Simulation summary

Formula, Space group, Case, Method, Remark, Result
amorphous InGaZnO4, -, "O atom (bonded to 1 In, 1 Ga and 2 Zn; 3.11 Å from the defect) at interstitial H (charge -1; as a hydroxyl; nearest metals Ga at 2.2 Å, Zn at 2.4 Å, Ga at 2.4 Å, In at 2.9 Å and Ga at 3.0 Å)", HSE06 on r2SCAN geometries, "such values missed their lab check; a learned potential made the glass; metals trap two of the electrons, and in HSE06 such forms are almost never as stable as charge +1; includes a lasting rearrangement of the glass; the sign means little, as η is near 1", C_Q(¹⁷O) -2.66 MHz
the reaction Ru(cymene)(chd)* → Ru(cyclo[C(C(CH3)2)CHCHC(CH3)CHCH])(chd)* + H* on Ru(0001) precovered with 5.7 NH per nm², -, "1.59 nm² cell, chd: 1,3-cyclohexadiene, cymene: p-cymene", rev-vdW-DF2, "this method missed its lab check on clean surfaces' barriers; the barrier may be too high, as the path starts above the reactants' lowest state; it binds differently on the clean surface", difference in gas-referenced transition-state energy between the covered and clean surfaces (covered − clean) 1.23 eV
bare TiN(100), -, "C atom (bonded to H and 2 N; C-N 1.33 to 1.35 Å) of intact adsorbed 1,2,4-triazole, coverage 0.86 per nm²", r2SCAN+rVV10, -, "d_C-H 1.08 Å; height along the surface normal, measured from the adsorbate-free slab's topmost heavy atom 3.2 Å"
cubic Al, "Fm-3m, cubic", "Ca substituting for Al at the (111) coherent twin boundary, relative to the bulk site", PBEsol on rescaled r2SCAN geometries (VASP), not checked against measurements; the reference site may not be converged, "E_seg (hexagonal stacking, 0.0 Å from the fault midplane) -0.041 eV; site energy ΔE in a cubic (ABC) stacking environment, 2.3 Å from the central plane of the planar defect -0.118 eV"
a-In-Ga-O (cation ratio In:Ga = 2:1), -, "O atom (bonded to 4 In at 2.17 to 2.47 Å), defect-free, melt-quenched sample 1", r2SCAN with semicore states, such values missed their lab check; a learned potential made the glass, C_Q(¹⁷O) -2.08 MHz
isolated Mg⁰–Zn⁰ atom pair, -, "ΔE = E_pair − ΣE_atom, lowest electronic state identified", scalar-relativistic PBE0, not checked against measurements, pair potential V(r) at r = 1.1 Å 38.57 eV; pair potential V(r) at r = 1.2 Å 26.30 eV; pair potential V(r) at r = 1.3 Å 18.58 eV; pair potential V(r) at r = 1.4 Å 13.50 eV; pair potential V(r) at r = 1.5 Å 9.999 eV; pair potential V(r) at r = 1.6 Å 7.517 eV
clean (111) surface of copper, -, "trihydrido(trimethylamine)aluminium adsorbed, 10 Pa gas pressure, 0.88 nm² cell", transition-state theory on optB88-vdW//r2SCAN+rVV10, not checked against measurements, "log₁₀ of the equilibrium fractional surface coverage of the undissociated molecule at 250 °C, reactions excluded -0.2"
a-HfO2/a-SiO2 between TiN(001) electrodes with 1.7 extra O atoms per nm², -, "O atom (bonded to 2 Hf at 2.09 to 2.31 Å, 1 Ti at 2.19 Å and 1 La at 2.34 Å; bonded to the added La; 2.1 Å into the amorphous HfO2 from the electrode's outer plane) at La on Hf's site (2.9 Å into the amorphous HfO2 from the electrode's outer plane) in a stack", LAK ΔSCF on r2SCAN geometries, atoms' shifts narrowly missed their lab check; one small model of the interface; includes a wider rearrangement of the stack, defect-induced shift in the O 1s binding energy of the same atom -0.45 eV
4H-SiC, -, "F–C complex (F_C–C_Si), 4H polytype, charge +3, Cs symmetry, local vibrational mode: the highest of 2", DFT-r2SCAN, -, harmonic isotopic shift Δν relative to ¹²C on ¹³C labeling of the defect's C atom -20.7 cm-1
Ge(110) surface with its remaining dangling bonds terminated by H, -, "reaction Si2H5* → SiH* + SiH4(g) (elimination from an adsorbed fragment; the group's SiH3 leaves with one of its own H atoms) at two bonded surface atoms (Ge-Si2H5 and Ge-H), 1.36 nm² supercell", transition-state theory on rev-vdW-DF2//r2SCAN+rVV10, not checked against measurements; the products lie above the transition state, lg(k/s⁻¹) at 300 °C -0.2; lg(k/s⁻¹) at 400 °C 1.8; lg(k/s⁻¹) at 500 °C 3.3
aqueous Si-N scission with the HF/H3O⁺ pair as the etchant (Si(OH)3-N(CH3)2 cluster for SiCN), -, "microsolvated by 3 additional H2O, c(preassociated etchant) = 1 mol/L, associative path", ωB97M-V/SMD//B3LYP-D4, this method missed its lab check, "ΔGRC relative to isolated reactants (T = 25 °C) -40.2 kJ/mol; Gibbs free energy of the first transition state (Si-F bond formation and H transfer) relative to the separated reactants at 25 °C -23.4 kJ/mol; ΔG(INT) vs. separated reactants (adduct, 25 °C) -73.1 kJ/mol; Gibbs free energy of TS2 (Si–N bond cleavage with H transfer) relative to the separated reactants at 25 °C -40.6 kJ/mol; free energy of the product complex with respect to the isolated reactants at 25 °C -132.1 kJ/mol"
gas-phase MnCl3 fragmenting into MnCl2 and atomic chlorine, -, -, ωB97M-V//ωB97X-D3(BJ), not checked against measurements, bond dissociation energy at 0 K 1.60 eV
gaseous VCl3(NMe2), -, name: trichloro(dimethylamido)vanadium, r2SCAN-D4//ωB97X-D3(BJ), not checked against measurements; the double hybrid and the other functionals disagree, adiabatic ionisation energy 7.94 eV
"ZrO2:Gd (Pca2₁, 6.25% cation-site substitution, 1.56% of O sites vacant for charge balance)", -, "(001) film, +2% biaxial strain, Zr30Gd2O63 SQS cell, single domain, axis 1 = long axis, axis 3 ∥ P (fluorite reference)", DFT-PBEsol, not checked against measurements, "d33,eff of a clamped film along the film normal -5.50 pm/V"
H2O2-mediated oxidation of the Si–Si bond of SiH2(OH)-Si(SiH3)(GeH3)2 (a molecular model of SiGe) in water, -, "3 additional explicit water molecules, 1 M etchant, stepwise oxidation", ωB97M-V/C-PCM//B3LYP-D4, "this method missed its lab check; in ωB97M-V/SMD it lies below a neighboring minimum, so is no barrier from that side", "Gibbs free energy of the first transition state (Si-O bond formation and 2 H transfers) relative to the separated reactants at 25 °C 90.5 kJ/mol; G_rel of the 2nd TS (2 H transfers, T = 25 °C, zero at isolated reactants) 89.3 kJ/mol"
"dried non-crystalline SiO2 with strained, surface-exposed Si and free OH at an areal density of 1.4 nm⁻²", -, "F atom (in ClF; bonded to Cl) of reacted ClF3 (split into ClFO (with O from the slab, with no bond to the surface) and 2 × F (on Si)), at a coverage of 0.69/nm²", r2SCAN ΔSCF on r2SCAN+rVV10 geometries, "not checked against measurements; one small patch, and a learned potential made the glass; the surface is metastable, as it has a lower form; other products may be lower; less sure, as electrons probably drifted into a level that the hole pulls down", "ΔEB(F 1s) vs. the mean for inequivalent Cl-bound F in ClF3(g) -0.53 eV; final-state (screening) part of the F 1s shift (relative to F bonded to Cl in gaseous ClF3, the mean over its unlike such atoms) -1.06 eV"
gaseous SiF3(NEt2), -, name: (diethylamino)trifluorosilane, ωB97M-V//ωB97X-D3(BJ), not checked against measurements, vertical IE 9.24 eV; adiabatic ionisation energy 8.67 eV
gas-phase dissociation Hf(NMe2)2(OEt) → Hf(NMe2)2 + OEt, -, -, PBE0-D3(BJ)//ωB97X-D3(BJ), not checked against measurements; a structure keeps a stray imaginary mode, bond dissociation energy at 0 K 4.88 eV
reaction Rh(acac)* + O* → Rh(CH3C(O)CHC(CH2)O)* + OH* on Rh(211), -, acac: acetylacetonate, harmonic transition-state theory on RPBE//rev-vdW-DF2, -, "log10 of the forward rate constant in site⁻¹ s⁻¹ at 200 °C and unit coverages -1.7; log10 of the forward rate constant in site⁻¹ s⁻¹ at 300 °C and unit coverages 0.7; log10 of the forward rate constant in site⁻¹ s⁻¹ at 400 °C and unit coverages 2.4; common logarithm of the rate constant of the back reaction in s⁻¹ per site, at 300 °C and unit coverages -2.6"
a-In-Ga-O (cation ratio In:Ga = 1:1), -, "O atom (bonded to 1 In and 2 Ga; 2.96 Å from the defect) at interstitial H (charge -1; as H on metal; nearest metals In at 1.8 Å, Ga at 2.7 Å, In at 2.8 Å, Ga at 2.9 Å and Ga at 3.1 Å)", DFT-r2SCAN, "not checked against measurements; a learned potential made the glass; usually not the lowest form at this charge; without the cell's charged background, about 0.2 eV higher per unit of positive charge; with the core hole its sign may differ", initial-state O 1s core-level shift (CLS) from the mean O binding energy in the defect-free film -0.14 eV; change in the atom's initial-state O 1s binding energy on introducing the defect -0.04 eV
complex of one oxygen vacancy and one added nitrogen atom near the boundary between an amorphous Al2O3 film and bixbyite-phase In2O3(001), -, 5.2 Å from interface 1 on the amorphous Al2O3 side, HISS, one site in one model; includes a wider rearrangement of the stack; the same calculation in HSE06 missed its lab check, +3/+2 transition level above the VBM of bixbyite In2O3 2.89 eV; +2/0 transition level above the VBM of bixbyite In2O3 3.05 eV; +2/-1 transition level above the VBM of bixbyite In2O3 3.06 eV
"amorphous multicomponent oxide with In, Ga and Zn cations in a mole ratio of 10:1:1", -, "O atom (bonded to 4 In; 2.57 Å from the defect) at an O vacancy holding two H (charge 0; as two H on metals; the missing O was bonded to 2 In, 1 Ga and 1 Zn; nearest metals Ga at 2.2 Å, Zn at 2.2 Å, In at 2.2 Å, In at 2.3 Å and In at 3.6 Å)", HSE06 on r2SCAN geometries, such values missed their lab check; a learned potential made the glass, C_Q(¹⁷O) -3.46 MHz
a-Ga-Zn-O (cation ratio Ga:Zn = 1:1), -, "O atom (bonded to 2 Ga and 1 Zn; 2.76 Å from the defect) at interstitial H (charge -1; as a hydroxyl; nearest metals Ga at 2.3 Å, Zn at 2.5 Å, Zn at 2.8 Å, Zn at 2.9 Å and Zn at 3.0 Å)", DFT-r2SCAN, "not checked against measurements; a learned potential made the glass; metals trap two of the electrons, and in HSE06 such forms are almost never as stable as charge +1; includes a lasting rearrangement of the glass; without the cell's charged background, about 0.2 eV higher per unit of positive charge; with the core hole its sign may differ", initial-state O 1s core-level shift (CLS) from the mean O binding energy in the defect-free film 0.23 eV; change in the atom's initial-state O 1s binding energy on introducing the defect 0.10 eV
amorphous In-Ga-Zn oxide (In:Ga:Zn = 4:2:3), -, "H atom (neighbours Zn at 1.61 Å (which has 4 O), In at 2.05 Å (5 O); nearest O at 2.49 and 2.54 Å) at an O vacancy holding one H (charge -1; as H on metal; the missing O was bonded to 3 In and 1 Zn; nearest metals In at 1.9 Å, In at 2.2 Å, In at 2.2 Å, In at 2.4 Å and Zn at 2.9 Å)", DFT-r2SCAN, "such values missed their lab check, which had only other elements; a learned potential made the glass; it may ionize in a larger cell; metals trap two of the electrons, and in HSE06 such forms are almost never as stable as charge +1", ²H quadrupole coupling constant C_Q 0.064 MHz; η (EFG) 0.11
"Si2H6/Si(100)-p(2×2), clean surface with buckled dimers", -, "undissociated, 0.85 molecules/nm²", r2SCAN+rVV10, "at best metastable, as a reacted form is lower in r2SCAN+rVV10; some Bader basins are ill defined", "Bader charge on the adsorbate (net, positive for electron loss) -0.03 e"
V_O in amorphous In-Ga-O (In:Ga = 1:5 at. ratio), -, "EF at the CBM, referenced to ½O2", DFT-HSE06, a learned potential made the glass; not checked against measurements, "SD over samples of E_f,min + Em,LR, q = +2 0.19 eV"
a-Ga-Zn-O (cation ratio Ga:Zn = 1:5), -, "Zn atom (bonded to 4 O; 3.61 Å from the defect) at interstitial H (charge -1; as H on metal; nearest metals Zn at 1.6 Å, Zn at 1.8 Å, Zn at 1.9 Å, Zn at 3.3 Å and Zn at 3.4 Å)", DFT-r2SCAN, "not checked against measurements; a learned potential made the glass; usually not the lowest form at this charge; without the cell's charged background, about 0.2 eV higher per unit of positive charge; with the core hole its sign may differ", initial-state Zn 1s core-level shift (CLS) from the mean Zn binding energy in the defect-free film 0.17 eV; change in the atom's initial-state Zn 1s binding energy on introducing the defect -0.06 eV
"fluorinated bixbyite Y2O3(111), F areal density 3.1 × 10¹⁴ cm⁻²", -, "reaction Y* + F* + Al(CH3)3(g) → Y(CH3)* + AlF(CH3)2(g) at a top Y atom (originally bonded to 3 O and 3 F), 1.94 nm² supercell", RPBE//r2SCAN+rVV10, not checked against measurements, reaction energy of ligand uptake 1.03 eV
HfZrO4, Pc, "Pt on Hf's site, net spin 0 μB at charge 0 and 1 μB at charge -1", DD-r2SCAN + one-dimensional multiphonon theory with HSE06 coupling, "from an extrapolated curve; such values missed their lab check badly, and real capture can be far faster", electron capture cross section by direct multiphonon emission at 300 K for the defect in charge state 0 1.6e-18 cm²
gas-phase dissociative electron attachment e⁻ + BMe(OMe) → B(OMe) + CH3⁻, -, -, ωB97M-V//ωB97X-D3(BJ), not checked against measurements, 0 K thermochemical limit for the reaction 2.23 eV
unmodified α-Al2O3(0001) surface, -, "etch step CCl4(g) → CCl3 (near the surface, with no covalent bond to it) + Cl (on 1 Al), where the CCl3 is held as a cation (CCl4 breaking its C-Cl bond), 1.37 nm² supercell", HSE06-D3(BJ)//r2SCAN+rVV10, not checked against measurements, initial-state adsorption energy E_ads (negative values indicate binding) -0.84 eV
β-Ga2O3, C2/m, "C on O's site next to interstitial H, charge +3, at a 3-fold site of O, C1 but nearly Cs symmetry", DFT-r2SCAN, -, d(C–H) at the defect 1.090 Å; net μ_spin 0 μ_B